{"formula": "RhCo3", "sg": "P6_3/mmc", "case": "Rh_{Co}⁰ defect, 24-atom cell, Co-rich", "xc": "BEEF-vdW", "remark": "doubtful: it includes the strain energy of another functional's geometry", "ΔE_f [eV]": 0.34}
{"formula": "TiW2", "sg": "I4/mmm", "case": "(001) surface plane, 14.2 Å film", "xc": "DFT (PBEsol)", "WF [eV]": 4.20}
{"formula": "La9ScSn2", "sg": "P4/mmm", "case": "V_{La}⁰ defect (site 3 of 4), 24-atom cell, from the pure elements", "xc": "DFT-LDA", "remark": "doubtful: it includes the strain energy of another functional's geometry", "ΔE_f [eV]": 1.76}
{"formula": "CeY3S6", "sg": "P2_1/m", "case": "(010) surface plane, 3.9 Å film", "xc": "DFT (PBEsol)", "avg. NN distance r_NN [Å]": 2.597, "distance between the top and bottom atomic planes of the slab [Å]": 3.817, "shortest interatomic contact [Å]": 2.557}
{"formula": "α-Co", "sg": "P6_3/mmc", "case": "Ti_{Co} defect, 6.25% Ti", "xc": "PBEsol+DMFT", "max. long-lived d moment (PM state) [Bohr magnetons]": 0.649, "maximum short-time (τ = 0) d-shell moment [Bohr magnetons]": 1.613}
{"formula": "InGaF6", "sg": "R-3", "xc": "DFT (PBEsol)", "remark": "without LO-TO splitting", "highest-frequency Γ mode without LO–TO splitting [cm⁻¹]": 610}
{"formula": "Al5NP4", "sg": "I-4", "case": "V_{Al}⁰ defect (next to 4 P), 30-atom cell, from the pure elements", "xc": "DFT (PBEsol)", "ΔE_f [eV]": 4.82}
{"formula": "ZnIn2SnSb4", "sg": "I-42m", "case": "(100) surface plane, 12.8 Å film", "xc": "r2SCAN meta-GGA", "surface energy γ [J/m^2]": 0.70}